Simulation summary

At the r2SCAN on HSE06 geometries level, Mg on Ti's site next to a vacancy of O in rutile TiO2 (space group P42/mnm) (charge -1, spin 1/2, about C1 symmetry, nucleus: Ti with 6 O at 1.92 to 2.00 Å, 3.58 Å from the atom with the most spin, mean of 2 alike) (remark: hardly checked against measurements for such a metal; much of the isotropic part may be the PAW potential's error; the orbital term is left out, and may be large; in a test radical the isotropic part was over 25% off the all-electron value) shows an isotropic part of the ⁴⁷Ti hyperfine tensor of -1.39 MHz.